Simulation summary

crystal & space group & system & theory & remark & result \\
\hline
the reaction Si(CH3)2(OCH(CH2N(CH3)2)(CH3))* → Si(CH3)(OCH(CH2N(CH3)2)(CH3))* + CH3* on Ni(111) & - & - & harmonic transition-state theory on rev-vdW-DF2 & this method missed its lab check on barriers & log10 of the forward rate constant in s⁻¹ (200 °C) 7.2; log10 of the forward rate constant in s⁻¹ (300 °C) 8.1; log10 of the forward rate constant in s⁻¹ (400 °C) 8.7; log10 of the backward rate constant in s⁻¹ (300 °C, per site at unit coverages) 6.4 \\
amorphous In-Zn oxide (In:Zn = 1:3) & - & O atom (bonded to 2 In and 2 Zn; to 2 In and 1 Zn without the defect; 3.65 Å from the defect) at interstitial H (charge +1; as a hydroxyl; nearest metals Zn at 2.3 Å, Zn at 2.5 Å, In at 2.8 Å, In at 2.8 Å and In at 3.0 Å) & r2SCAN & not checked against measurements; a learned potential made the glass; includes a lasting rearrangement of the glass; without the cell's charged background, about 0.2 eV higher per unit of positive charge; with the core hole its sign may differ & initial-state O 1s binding-energy shift (relative to its element's mean in the defect-free film) -0.47 eV; initial-state O 1s binding-energy shift (relative to the same atom without the defect) 0.19 eV \\
zircon-type HfSiO$_4$ & - & pair made of the H interstitial and substitutional La on the Hf site, charge +1, spin 1/2, about C1 symmetry, nucleus: O with 1 Si at 1.66 Å and 2 Hf at 2.19 to 2.30 Å, 2.24 Å from the atom with the most spin & HSE06 & the defect's images may have set the spin's place; the sign means little, as η is near 1 & quadrupole coupling eQVzz/h of ¹⁷O 4.31 MHz; field-gradient asymmetry η 0.92 \\
O$_3$ adsorbate on the Ir(211) slab with a pre-existing adlayer of 1.6 Cp rings/nm² & - & lateral cell area: 1.82 nm² & rev-vdW-DF2 & includes a transfer of charge that depends on the cell, and is probably overstated; an adsorbed state may be short-lived; only a state on top of the layer, and a chemisorbed one may have been missed; it may split as it lands & net Bader charge on the adsorbate -0.48 e; work function change on adsorption 0.69 eV; highest harmonic wavenumber of the adsorbate 1037 cm-1 \\
rearranged form of amorphous SiO2 with OH, after adsorbing 1.4 HCl per nm² & - & reaction HCl(g) → HCl(surface, split or whole), 1.45 nm² cell & rev-vdW-DF2//r2SCAN+rVV10 & not checked against measurements; a rebuilt layer, which a real surface needn't reach; one patch of a glass that a learned potential made & mean reaction energy (from 0.7 per nm² up to this coverage) -0.67 eV \\
hydroxylated monoclinic HfO2(001), with 7.6 bridging OH per nm² & - & Hf atom (in C7H12HfNO; bonded to O, N and 5 C, and to 3 O of the surface) of the adsorbed product of the step O-Hf(C5H5)(NMe2)2* + H2O → O-Hf(C5H5)(NMe2)(OH)* + HNMe2 (earlier: HfCp(NMe2)3 binds at O-H and loses NMe2 as HNMe2), coverage 0.95 per nm² & HSE06 ΔSCF on r2SCAN+rVV10 geometries & its lab check passed, but had no case like this; the product may have lower forms; less sure for a transition metal in a compound & core-level Hf 4f7/2 binding-energy shift (relative to the substrate's own line) 0.14 eV \\
amorphous phase of In-Ga-Zn-O with 1:3:6 cation stoichiometry & - & Zn atom (bonded to 5 O; 2.66 Å from the defect) at interstitial H (charge +1; as a hydroxyl; nearest metals Zn at 2.3 Å, Ga at 2.5 Å, Ga at 2.6 Å, Zn at 2.7 Å and Ga at 3.1 Å) & LAK on r2SCAN geometries & such values missed their lab check; a learned potential made the glass & quadrupole coupling C_Q of ⁶⁷Zn 11.8 MHz \\
TaCl adsorbed on Si-terminated TaSi2(10-12) precovered with 15.7 Si per nm² & - & 1.53 nm² cell & r2SCAN+rVV10//rev-vdW-DF2 & the same calculation in rev-vdW-DF2 missed its lab check on clean surfaces; an adsorbed state may be short-lived; the layer has a lower arrangement that the search missed; the layer is metastable & formation energy (against Ta(s), HCl(g) and H2(g)) -2.57 eV \\
gas-phase abstraction Ru(CH2CHCH2)2(cod) + H → Ru(cyclo[CH2CH2CHCHCH2CHCHCH])(CH2CHCH2)2 + H2 & - & cod: 1,5-cyclooctadiene & PBE0-D3(BJ)//ωB97X-D3(BJ) & the same calculation in ωB97M-V missed its lab check on activation energies & activation enthalpy at 298 K (from separated reactants, doublet path) 0.4 kJ/mol \\
W(NtBu)2(NMe2)2 adsorbed on amorphous Al2O3 with 7.2 F per nm² & - & coverage 0.45 per nm², intact & ωB97M-V//r2SCAN+rVV10 & not checked against measurements; one small patch, and a learned potential made the glass; the surface is metastable, as it has a lower form & adsorption energy (negative if bound) -2.38 eV \\
amorphous phase of Ga$_2$O$_3$ & - & one Ne atom, most stable site in a single supercell, center 2.45 Å from the nearest unperturbed host atom, shortest guest–host distance d(Ne–O) = 2.57 Å, static & r2SCAN+rVV10 & a learned potential made the glass & Bader charge of Ne -0.04 e; largest displacement of an atom of the glass 0.20 Å; strain energy of the glass 0.05 eV \\
gas-phase silylation ScCp2Cl + Si2H6 → Sc(SiH3)Cp2 + SiH3Cl & - & - & ωB97X-D3(BJ) & - & reaction entropy at 298 K and 1 bar 0.2 J/(mol K); zero-point contribution to the reaction enthalpy -1.6 kJ/mol \\
bare TiN(100) & - & C atom (in CH3; bonded to 3 H, and to Ti of the surface) of the adsorbed product of the step GaMe3 → GaMe2* + Me*, coverage 0.86 per nm² & PBEsol ΔSCF on r2SCAN+rVV10 geometries & not checked against measurements; the program warned about the relaxation's electronic state; the product may have lower forms & core-level C 1s binding-energy shift (relative to C bonded to 3 H and Ga in gaseous GaMe3, after adding the adsorbate-free surface's work function) -3.70 eV \\
atomic N adsorbed on AlN(10-10), with one F on each top Al and one H on each top N & - & surface concentration 1.08E14 cm-2 & RPBE-D3//r2SCAN+rVV10 & not checked against measurements; a bond of the surface opens & adsorption energy (negative if bound) -2.02 eV; adsorption energy (against half a free N2 molecule) 3.04 eV \\
Ge–Ge bond breaking in Ge(OGeH$_3$)(GeH$_3$)$_2$–GeH$_3$ by OH⁻ in aqueous medium, a molecular model of germanium covered by its native oxide & - & adduct-free direct pathway, 1 M etchant, 3 added explicit waters & ωB97M-V/SMD//B3LYP-D4 & this method missed its lab check; ωB97M-V's barriers for Ge and SiGe are far above those from measured etch rates & Gibbs energy barrier at 25 °C (largest rise from the reactants or any minimum reached first) 82.7 kJ/mol; log10 of the Eyring rate per bond in s⁻¹ (25 °C, 1 mol/L of etchant) -1.7; log10 of the second-order Eyring rate constant per bond in L mol⁻¹ s⁻¹ (25 °C, dilute limit) -1.7 \\
amorphous In-Zn oxide (In:Zn = 5:1) & - & In atom (bonded to 6 O; to 7 O without the defect; 3.68 Å from the defect) at an O vacancy (charge +2; the missing O was bonded to 1 In and 2 Zn; nearest metals In at 2.2 Å, Zn at 2.3 Å, Zn at 2.5 Å, In at 3.2 Å and In at 3.7 Å) & r2SCAN & such values missed their lab check, which had only other elements; a learned potential made the glass; the sign means little, as η is near 1 & quadrupole coupling C_Q of ¹¹⁵In -264 MHz; field-gradient asymmetry η 0.91 \\
rock salt ZnO with Mn on 25% of the cation sites & - & stress-free, one quasi-random Zn36Mn12O48 cell & r2SCAN+rVV10 & this method missed its lab check; an electronic state is unsure; a structure has almost no gap, so the k-mesh may be too coarse & energy relative to the wurtzite phase 99.2 meV per formula unit \\
Zn,W-codoped polar orthorhombic Hf$_{0.5}$Zr$_{0.5}$O$_2$ (Pca2₁) with 3.12% Zn and 3.12% W on the cation sites & - & 0 GPa, Hf$_{15}$Zr$_{15}$ZnWO$_{64}$ quasirandom supercell, single configuration, single domain, 1-axis on the long axis, 3-axis on the polarization vector as defined from cubic fluorite & r2SCAN+rVV10 & not checked against measurements & piezoelectric constant e33 -1.63 C/m²; piezoelectric constant e31 -2.11 C/m²; piezoelectric constant e32 -1.77 C/m²; piezoelectric constant e15 -0.31 C/m²; piezoelectric constant e24 0.64 C/m² \\
Sc,P-codoped polar orthorhombic HfO$_2$ (Pca2₁) with 3.12% Sc and 3.12% P on the cation sites & - & stress-free, single Hf$_{30}$ScPO$_{64}$ special quasirandom structure, collective polarization reversal through the Pbcm intermediate with oxygen crossing the cation planes & HSE06 on r2SCAN+rVV10 geometries & not checked against measurements & switching barrier 199.2 meV per formula unit \\
Cl on O's site in amorphous In-Ga-Zn oxide (In:Ga:Zn = 2:1:2) & - & Fermi level at the conduction band minimum, against ½Cl2 and ½O2 & HISS & a learned potential made the glass; not checked against measurements & standard deviation over sites of the formation energy (charge +1) 0.38 eV \\
amorphous phase of In-Ga-Zn-O with 1:4:1 cation stoichiometry & - & O atom (neighbours Ga at 1.83 Å (which has 4 O), Ga at 1.90 Å (4 O), Zn at 2.00 Å (4 O); 2.4 Å from the defect) at an O vacancy (charge +2; the missing O was bonded to 2 Ga and 1 Zn; nearest metals Ga at 2.3 Å, Zn at 2.4 Å, Ga at 2.6 Å, Ga at 3.5 Å and Ga at 3.6 Å), 1 eV broadening, energies calibrated against the measured ZnO peak & r2SCAN with half a core hole & not checked against measurements; a learned potential made the glass & peak cross-section of the O K-edge absorption (1st of 4 peaks) 1.09 Mb; peak cross-section of the O K-edge absorption (2nd of 4 peaks) 1.21 Mb; peak cross-section of the O K-edge absorption (3rd of 4 peaks) 0.57 Mb; peak cross-section of the O K-edge absorption (4th of 4 peaks) 0.49 Mb \\
amorphous In-Zn oxide (In:Zn = 1:2) & - & O atom (neighbours Zn at 1.84 Å (which has 3 O), Zn at 1.89 Å (4 O), In at 2.02 Å (5 O); 3.56 Å from the defect) at an O vacancy (charge 0; the missing O was bonded to 1 In and 3 Zn; nearest metals Zn at 1.7 Å, In at 2.4 Å, Zn at 2.4 Å, Zn at 2.7 Å and Zn at 3.0 Å) & r2SCAN with half a core hole & such values missed their lab check; a learned potential made the glass & shift of the onset of the O K-edge absorption (relative to the same atom without the defect) 0.09 eV; shift of the centroid of the O K-edge absorption (relative to the same atom without the defect) 0.11 eV \\
amorphous Si$_2$N$_2$O with 1.7 × 10¹⁴ NH$_2$/cm², 3.4 × 10¹⁴ OH/cm² and 3.4 × 10¹⁴ NH/cm² & - & etch step (*N)(*O)2Si(NH2) + HF(g) + H2O(g) → (*O)2SiF(NH2) + *NH + H2O(g) (HF breaking the Si-N back bond, with H2O as the proton's relay), at the silicon atom that originally has 1.63 and 1.64 Å Si-O bonds and 1.71 and 1.72 Å Si-N bonds, losing the 1.72 Å bond, 1.18 nm² per cell & transition-state theory on rev-vdW-DF2//r2SCAN+rVV10 & r2SCAN+rVV10 missed its lab check on barriers; a higher saddle may lie on the way; its edge-sharing tetrahedra may be unusually reactive; one patch of a glass that a learned potential made; one site of one small amorphous model; the surface is metastable, as it has a lower form & log10 of the rate constant of crossing the barrier in s⁻¹ (from the adsorbed state, 25 °C) -9.1; log10 of the rate constant of crossing the barrier in s⁻¹ (from the adsorbed state, 250 °C) 0.0; log10 of the rate constant of crossing the barrier in s⁻¹ (from the adsorbed state, 600 °C) 4.8 \\
zinc-blende BN & - & pair made of substitutional O on the N site and substitutional C on the B site, charge state -1, Cs symmetry & PBEsol at r2SCAN's lattice & - & mean distance from C to 2 N neighbours (for the defect's C) 1.438 Å; mean distance from O to 2 B neighbours (for the defect's O) 1.460 Å \\
a bilayer of H-WSeTe (Se-W-Te from the bottom) in AbA BaB stacking & - & sites lettered from the bottom, anions in capitals & HSE06-D3(BJ) on r2SCAN+rVV10 geometries & not checked against measurements & electrostatic potential step (vacuum above minus below) 1458.4 mV \\
RhSi & Pnma & Pt migration by the vacancy mechanism, on Rh's site, paired with a vacancy of Rh, axes b < a < c, rich limits set by the pure elements or spontaneous vacancies, ignoring other compounds & RPBE on r2SCAN geometries & the same calculation in r2SCAN missed its lab check; diffusion in real samples may be far faster & activation energy of diffusion with equilibrium vacancies (Rh-rich) 5.26 eV; activation energy of diffusion with equilibrium vacancies (Si-rich) 3.68 eV \\
transition state of the gas-phase ligand exchange Hf(N(CH3)2)4 + SiH2I2 → Hf(N(CH3)2)3I + SiH2IN(CH3)2 & - & S = 0 pathway & ωB97X-D3(BJ) & - & magnitude of the imaginary frequency 42 cm-1; total Hirshfeld charge on the first reactant's atoms 0.38 e \\
monoclinic (P21/c) Hf0.5Zr0.5O2 with La on 6.25% of the cation sites, Gd on 6.25% of the cation sites and compensating vacancies on 3.12% of the O sites & - & stress-free, one quasi-random Hf14Zr14La2Gd2O62 cell & PBEsol & not checked against measurements & mean optical permittivity 5.05 \\
gas-phase MoF$_5$···SiH(CH$_3$)$_3$ adduct formed prior to ligand exchange to MoHF$_4$ and SiF(CH$_3$)$_3$ & - & spin doublet & PBE0-D3(BJ)//ωB97X-D3(BJ) & not checked against measurements & enthalpy at 298 K relative to the separated reactants -51.9 kJ/mol \\
Mo & Im$\bar{3}$m & C_i-O_i defect pair, separated by 2.90 Å, 1 host atom adjacent to both, 6 Mo around C, 5 Mo around O, 108-site supercell & PBEsol on rescaled r2SCAN geometries & not checked against measurements; the interaction reaches far, so further shells and periodic images may matter & binding energy (positive if they attract) 0.459 eV \\
the reaction AlCl3* → AlCl2* + Cl* on Al-terminated Al3Ti(110) precovered with 15.0 F per nm² & - & 1.4 nm² cell & optB88-vdW//rev-vdW-DF2 & the same calculation in rev-vdW-DF2 missed its lab check on clean surfaces' barriers; the surface itself rearranges; the layer rearranges into a lower form than its reference; an adsorbed state may be short-lived; the saddle has no imaginary mode on a rigid slab; counts from the reactant's rearranged layer; may include a further rebuilding of the surface & activation barrier from the adsorbed reactant 0.53 eV \\
aqueous Sn-O scission with H$_2$O$_2$ as the etching species (no O-O cleavage, Sn(OH)$_3$-OSn(OH)$_3$ cluster for SnO$_2$) & - & 3 additional explicit H₂O, etchant at 1 mol L⁻¹, path starting with binding of the new group at the metal center & ωB97M-V/SMD//B3LYP-D4 & this method missed its lab check; the change with temperature is unreliable; the metal has fewer neighbors than in many solids, so may react far more easily than its film; the metal may hold too few waters; ωB97M-V's barriers on metals are below measured ones; forms with a further bridge, which can be much lower, were left out & Gibbs energy barrier at 80 °C (largest rise from the reactants or any minimum reached first) 41.1 kJ/mol; log10 of the Eyring rate per bond in s⁻¹ (80 °C, 1 mol/L of etchant) 6.8 \\